According to r2SCAN meta-GGA, Y2MnPt3Si4 (space group P-4m2) has a main component Vzz of the EFG tensor at Y of 3.61 ×10²¹ V/m², an Y-site field-gradient asymmetry parameter of 0.20, a main component Vzz of the EFG tensor at Mn of -2.93 ×10²¹ V/m², a Mn-site field-gradient asymmetry parameter of 0.67, a magnitude of the Mn quadrupole coupling constant of 23.4 MHz and a highest nuclear quadrupole resonance frequency of manganese of 6.52 MHz.
According to r²SCAN+U, Fe1 O6 Sr2 Ta1 (space group P21/c) has a main component Vzz of the EFG tensor at Sr of -2.80 ×10²¹ V/m², a Sr-site field-gradient asymmetry parameter of 0.17, a magnitude of the Sr quadrupole coupling constant of 20.7 MHz, a highest nuclear quadrupole resonance frequency of strontium of 3.44 MHz, a main component Vzz of the EFG tensor at Fe of 0.31 ×10²¹ V/m² and a Fe-site field-gradient asymmetry parameter of 0.41.
According to r2SCAN meta-GGA, Sr2CaGe2 (space group P4/mbm) has a main component Vzz of the EFG tensor at Sr of 3.43 ×10²¹ V/m², a Sr-site field-gradient asymmetry parameter of 0.53, a magnitude of the Sr quadrupole coupling constant of 25.3 MHz, a highest nuclear quadrupole resonance frequency of strontium of 4.12 MHz, a main component Vzz of the EFG tensor at Ca of 3.10 ×10²¹ V/m² and a Ca-site field-gradient asymmetry parameter of 0.00.
At the r2SCAN meta-GGA level, PdAu8In2 (space group C2/m) shows a main component Vzz of the EFG tensor at Pd of -1.21 ×10²¹ V/m², a Pd-site field-gradient asymmetry parameter of 0.30, a magnitude of the Pd quadrupole coupling constant of 19.4 MHz, a highest nuclear quadrupole resonance frequency of palladium of 5.71 MHz, a main component Vzz of the EFG tensor at In of 4.32 ×10²¹ V/m² and an In-site field-gradient asymmetry parameter of 0.88.
At the r2SCAN meta-GGA level, SrCu2O3 (space group Cmmm) shows a main component Vzz of the EFG tensor at Sr of -4.66 ×10²¹ V/m², a Sr-site field-gradient asymmetry parameter of 0.00, a magnitude of the Sr quadrupole coupling constant of 34.4 MHz, a highest nuclear quadrupole resonance frequency of strontium of 5.73 MHz, a main component Vzz of the EFG tensor at Cu of 2.54 ×10²¹ V/m² and a Cu-site field-gradient asymmetry parameter of 0.60.
According to r²SCAN+rVV10, C8H20NiO8 (space group P-1) has a main component Vzz of the EFG tensor at Ni of -1.43 ×10²¹ V/m², a Ni-site field-gradient asymmetry parameter of 0.72, a magnitude of the Ni quadrupole coupling constant of 5.59 MHz and a highest nuclear quadrupole resonance frequency of nickel of 3.02 MHz.
According to r2SCAN meta-GGA, Sc2Ru5GeSi2 (space group P4/mbm) has a main component Vzz of the EFG tensor at Sc of -3.02 ×10²¹ V/m², a Sc-site field-gradient asymmetry parameter of 0.00, a magnitude of the Sc quadrupole coupling constant of 16.1 MHz, a highest nuclear quadrupole resonance frequency of scandium of 3.45 MHz, a main component Vzz of the EFG tensor at Ge of 7.79 ×10²¹ V/m² and a Ge-site field-gradient asymmetry parameter of 0.00.
According to r²SCAN+U, B3 Ba3 Fe1 O9 (space group R-3) has a main component Vzz of the EFG tensor at Ba of -10.8 ×10²¹ V/m², a Ba-site field-gradient asymmetry parameter of 0.38, a magnitude of the Ba quadrupole coupling constant of 61.4 MHz, a highest nuclear quadrupole resonance frequency of barium of 31.4 MHz, a main component Vzz of the EFG tensor at B of 2.69 ×10²¹ V/m² and a B-site field-gradient asymmetry parameter of 0.14.